Calculated properties

crystal	symmetry	functional	effective mass of electrons [m_e]
Ca₃Al₂O₆	I4/mmm, no. 139	HISS	0.62
Sr₂AsCl	R3̄m, no. 166	PBEsol	0.43